First-principles data

r2SCAN+U gives PuInK₂O₆ (Fm3̄m, cubic) a ΔH_f of -2.18 eV per atom. r2SCAN gives IrAgLiF₆ (C2/c, monoclinic) a ΔH_f of -1.93 eV per atom. r2SCAN predicts that AlGa₂PtSc₃Ge₂ (Amm2, orthorhombic) has a ΔH_f of -0.88 eV per atom. r2SCAN predicts that Ti6SiAs2 (P-62m) has a ΔH_f of -0.90 eV per atom. r2SCAN+rVV10 gives Sr4AuBi2Sb2 (C2/m) a ΔH_f of -0.94 eV per atom. r2SCAN gives Ca₃Ba₂ (Cmce, orthorhombic) a ΔH_f of 0.06 eV per atom. r2SCAN gives Ca6In5Bi (Cmmm) a ΔH_f of -0.63 eV per atom. r2SCAN predicts that Ni3MnSe4 (P-43m) has a ΔH_f of -0.39 eV per atom. r2SCAN gives IrNi₄La₂Ge₃ (P4̄m2, tetragonal) a ΔH_f of -0.58 eV per atom. r2SCAN+U predicts that CsK2WF6 (P21/c) has a ΔH_f of -2.86 eV per atom. r2SCAN+rVV10 predicts that NbHgKBr₆ (P3̄1c, trigonal) has a ΔH_f of -1.03 eV per atom. r2SCAN predicts that TaCuGe (Pnma) has a ΔH_f of -0.21 eV per atom. r2SCAN+U gives Ra6PuO8 (Fm-3m) a ΔH_f of -2.81 eV per atom. r2SCAN gives GdTa4O12 (Pm) a ΔH_f of -3.06 eV per atom. r2SCAN predicts that IrCu5Ga2 (Pbam) has a ΔH_f of -0.15 eV per atom. r2SCAN gives Tm5Ge3C (P63/mcm) a ΔH_f of -0.89 eV per atom.